Q: What does transition-state theory on rev-vdW-DF2//r2SCAN+rVV10 (no better than guessing on published processes) give for the initial uptake of tricarbonyl(trimethylenemethane)ruthenium after the inhibitor butanethiol (100 Pa; a layer with a one-molecule gap in each cell wherever it stays) on disordered RuO2 layer on Ru(0001), with 3.8 OH per nm² (a model of ruthenium's native oxide) versus amorphous SiO2 with 4.1 OH per nm² (at 10 Pa precursor) (remark: this method missed its lab check on sticking probabilities; first steps on ideal surfaces, not a film's selectivity; one patch of a glass that a learned potential made; the limits are for a further step that takes 1 s or no time; the reference surface relaxed to a lower form; the slab has a lower form; this approach missed its lab check on selectivity; uptake on oxidised Ru is rough)?
A: The lower limit of log10 of the uptake rate on oxidised Ru over that on SiO2 (150 °C) is -15.9, the lower limit of log10 of the uptake rate on oxidised Ru over that on SiO2 (250 °C) is -13.0, the lower limit of log10 of the uptake rate on oxidised Ru over that on SiO2 (350 °C) is -10.8, the upper limit of log10 of the uptake rate on oxidised Ru over that on SiO2 (150 °C) is -13.5, the upper limit of log10 of the uptake rate on oxidised Ru over that on SiO2 (250 °C) is -8.7 and the upper limit of log10 of the uptake rate on oxidised Ru over that on SiO2 (350 °C) is -5.2.